PET-OMAD-S (machine-learned potential) run on lutetium scandium niobium silicide (LuScNb2Si2) (Ima2, no. 46) finished: elastic Debye temperature = 311.9 K
r2SCAN meta-GGA run on zinc oxide (ZnO) (R3m, no. 160), on the lattice of MgO finished: mean distance to the nearest neighbour = 1.972 Å, mean distance from the Zn site to its 4 nearest neighbours = 1.972 Å
PET-OMat-S (machine-learned potential) run on intermetallic PtZn2Cu4 (R3m, no. 160) finished: elastic constant C44 = 28.94 GPa, Poisson's ratio (Hill average) = 0.366, longitudinal speed of sound in a polycrystal = 4.157 km/s, transverse speed of sound in a polycrystal = 1.914 km/s, elastic Debye temperature = 270.9 K
HSE06 hybrid DFT run on HgAlNO (Pmma, no. 51) finished: computed smallest direct gap = 3.237 eV, hole mass (harmonic mean over directions) = 1.088 m_e